Calculations on La2AlAs3 (P-6m2) (at 0.5 GPa) with PBE+D3(BJ) yield a density of states within about 0.2 eV of the Fermi level of 0.497 states/eV per atom.
Calculations on TiNbSi2 (Immm, #71) (under uniaxial strain of -1.2% in the [010] direction) with optB88-vdW yield a density of states within about 0.2 eV of the Fermi level of 0.506 states/eV per atom and a mean Fermi velocity of 5.169 10⁵ m/s.
Calculations on 1T-TaS2 with GGA-PBEsol yield a density of states within about 0.2 eV of the Fermi level of 0.468 states/eV per atom and a mean Fermi velocity of 5.579 10⁵ m/s.
Calculations on an atomically thin sheet of TaMoTe4 with GGA-PBE yield a density of states within about 0.2 eV of the Fermi level of 0.729 states/eV per atom and a mean in-plane Young's modulus of the sheet of 60.63 N/m.
With r²SCAN, we obtain for ScTaIn2As2 (F222, #22) (under biaxial strain of +2.25% in the (001) plane) a density of states within about 0.2 eV of the Fermi level of 0.455 states/eV per atom.
Calculations on TiNiSi4 (F222, #22) with LDA (VWN) yield a density of states within about 0.2 eV of the Fermi level of 0.568 states/eV per atom.
Calculations on an atomically thin sheet of TaWS2Se2 with GGA-PBE yield a density of states within about 0.2 eV of the Fermi level of 0.474 states/eV per atom.
Calculations on Au4VO4 (I-42m, #121) (under uniaxial strain of +3% in the [001] direction) with LAK yield a density of states within about 0.2 eV of the Fermi level of 0.310 states/eV per atom.
With GGA-PBE, we obtain for an atomically thin sheet of NbWTe4 (+0.75% in-plane uniaxial strain perpendicular to the shortest lattice vector) a density of states within about 0.2 eV of the Fermi level of 0.667 states/eV per atom, an energy relative to the unstrained cell of 0.576 meV/atom and a uniaxial stress, positive in tension of 0.628 N/m.
With LAK, we obtain for ordered Hf0.8Zr0.2N (I4/mmm, #139) a density of states within about 0.2 eV of the Fermi level of 0.295 states/eV per atom.
Calculations on TaReS4 (P-6m2) with rev-vdW-DF2 yield a density of states within about 0.2 eV of the Fermi level of 0.722 states/eV per atom.
With DFT-LDA, we obtain for BiVS4 (P2/m, #10) (uniaxial strain ∥ [010]: +1.5%, transverse dimensions constant) (remark: doubtful: the average over energy may be far from the value at the Fermi level itself, and can even change the other way) a density of states within about 0.2 eV of the Fermi level of 0.369 states/eV per atom.
With LAK, we obtain for Cr3Ta3C4 (P-3m1, #164) (P = 5 GPa) a density of states within about 0.2 eV of the Fermi level of 0.295 states/eV per atom, a spin polarisation near the Fermi level of 2.32 % and a largest spin moment on one atom of 2.536 μB.
Calculations on HfZrTi2N4 (Pmmm, #47) (under biaxial strain of +1.6% in the (010) plane) with GGA-PBEsol yield a density of states within about 0.2 eV of the Fermi level of 0.407 states/eV per atom and a mean in-plane stress, positive in tension of 9.335 GPa.
With DFT-LDA, we obtain for ordered PtGe0.5Si0.5 (P4/mmm, #123) a density of states within about 0.2 eV of the Fermi level of 0.461 states/eV per atom and a mean Fermi velocity of 7.260 10⁵ m/s.
Calculations on TiAs (P63/mmc) (+1% biaxial strain in the (0001) plane) with DFT-LDA yield a density of states within about 0.2 eV of the Fermi level of 0.489 states/eV per atom.
With PW91, we obtain for B2 NiSi a density of states within about 0.2 eV of the Fermi level of 0.323 states/eV per atom and a mean Fermi velocity of 6.935 10⁵ m/s.
With GGA-PBEsol, we obtain for In3AlSbN3 (Pmm2) a density of states within about 0.2 eV of the Fermi level of 0.141 states/eV per atom.
Calculations on HfPtSe4 (C2/m, #12) (in the TiPtSe4 lattice) with PBE+D3(BJ) yield a density of states within about 0.2 eV of the Fermi level of 0.195 states/eV per atom.
With PBEsol+U, we obtain for Pb2TiRuO6 (Pmm2, #25) a density of states within about 0.2 eV of the Fermi level of 0.383 states/eV per atom, a spin polarisation near the Fermi level of 21.40 % and a largest spin moment on one atom of 0.547 μB.
Calculations on SrAgNiAs2 (I-4m2, #119) (under biaxial strain of -1% in the (001) plane) with GGA-PBEsol yield a density of states within about 0.2 eV of the Fermi level of 0.384 states/eV per atom, an energy relative to the unstrained cell of 1.065 meV/atom and a mean in-plane stress, positive in tension of -0.875 GPa.
Calculations on SrNi2Ag3 (P6/mmm, #191) (under biaxial strain of +1% in the (0001) plane, other dimensions fixed) with GGA-PBEsol (remark: doubtful) yield a density of states within about 0.2 eV of the Fermi level of 0.573 states/eV per atom.
With GGA-PBEsol, we obtain for PtCoO2 (R-3m) (remark: doubtful) a density of states within about 0.2 eV of the Fermi level of 0.161 states/eV per atom.
Calculations on CSi7 (P3m1, #156) with SCAN yield a density of states within about 0.2 eV of the Fermi level of 0.078 states/eV per atom.
With r²SCAN, we obtain for Ba3CaAs2O (P4/mmm, #123) a density of states within about 0.2 eV of the Fermi level of 0.122 states/eV per atom.
With r²SCAN, we obtain for rock-salt YBi a density of states within about 0.2 eV of the Fermi level of 0.112 states/eV per atom, a shear modulus (Hill average) of 36.13 GPa, a Young's modulus (Hill average) of 89.94 GPa, an elastic constant C11 of 138.6 GPa, an elastic constant C12 of 18.76 GPa and an elastic constant C44 of 25.43 GPa.
Calculations on CuN2 (Cmcm, #63) (P = 20 GPa) with DFT-LDA yield a density of states within about 0.2 eV of the Fermi level of 0.441 states/eV per atom.
Calculations on PtPdSi2 (Pmmm, #47) (in the PtPdNi2 lattice) with WC yield a density of states within about 0.2 eV of the Fermi level of 0.547 states/eV per atom and a mean Fermi velocity of 4.893 10⁵ m/s.
With PBE+D3(BJ), we obtain for TiVCl6 (P-31m, #162) (under uniaxial strain of -1.6% in the [0001] direction) a density of states within about 0.2 eV of the Fermi level of 0.678 states/eV per atom, a spin polarisation near the Fermi level of 75.50 %, a largest spin moment on one atom of 1.829 μB and a uniaxial stress, positive in tension of -1.351 GPa.
Calculations on VWO5 (I4mm) with rSCAN yield a density of states within about 0.2 eV of the Fermi level of 0.319 states/eV per atom.
Calculations on AuAg2Sb3 (Fmm2, #42) (in the AuAg2In3 lattice) with GGA-PBE (remark: doubtful) yield a density of states within about 0.2 eV of the Fermi level of 0.413 states/eV per atom.
Calculations on NiSBr (Pmmn, #59) with r²SCAN+rVV10 yield a density of states within about 0.2 eV of the Fermi level of 0.527 states/eV per atom.